aluminium nitride, Mg(Al)-Mg(Al) associate, charge +1, spin 3/2, about C1 symmetry, nucleus: N with 2 Al at 1.87 to 1.88 Å and 2 Mg at 2.05 to 2.09 Å, with the most spin | HSE06 | p-projected spin magnetization within the atom's PAW sphere: 0.451 electrons
monoclinic hafnium(IV) oxide, Sr(Hf)-Sn(Hf) associate, charge -1, spin 1/2, about C1 symmetry, nucleus: O with 1 Sn at 1.99 Å, 1 Hf at 2.08 Å, 1 O at 2.12 Å and 1 Sr at 2.44 Å, 2.12 Å from the atom with the most spin | HSE06 (remark: this charge is never the stable one) | p-projected spin magnetization within the atom's PAW sphere: 0.388 electrons